Calculated properties

HISS run on C dangling bond (backed by three C) with added H near the interface of SiO2 on diamond(111), 0.9 Å into the diamond from interface 1 (remark: one site in one model; shallow levels aren't counted; a lower structure may be missing) finished: stable charge across the gap of diamond = 0.00 e